First-principles data

## OH-terminated α-quartz SiO₂(0001) (geminal silanols, 9.7 OH/nm²), etch step (*O)SiF3 + FNO(g) → *ONO + SiF4(g) (FNO breaking the last Si-O back bond; once the site has reacted with 1 HF), A_cell = 1.44 nm²
transition-state theory on r2SCAN+rVV10 results
remark: this method missed its lab check on barriers; a lower path may exist
log base 10 of the number of barrier crossings per second per open site from the gas at 25 °C and 1 Torr: -9.9
log base 10 of the number of barrier crossings per second per open site from the gas at 250 °C and 1 Torr: -5.5
log base 10 of the number of barrier crossings per second per open site from the gas at 600 °C and 1 Torr: -2.9
lg k, k in s⁻¹, from an intermediate at 25 °C: -2.9
lg k, k in s⁻¹, from an intermediate at 250 °C: 4.0
lg k, k in s⁻¹, from an intermediate at 600 °C: 7.7